DFT results

KAg3O4 (space group Pm-3n, cubic) | DFT-r2SCAN | G: 38 GPa | Young's modulus of elasticity: 104 GPa
ScInTe3 (space group Pnma, orthorhombic) | DFT-r2SCAN | G: 12 GPa | Young's modulus of elasticity: 30 GPa
Pd19Tl5 (space group P4/mmm) | DFT-r2SCAN | G: 41 GPa | Young's modulus of elasticity: 114 GPa
AuSn2Se4 (space group R-3m, rhombohedral) | r2SCAN+rVV10 | G: 22 GPa | Young's modulus of elasticity: 56 GPa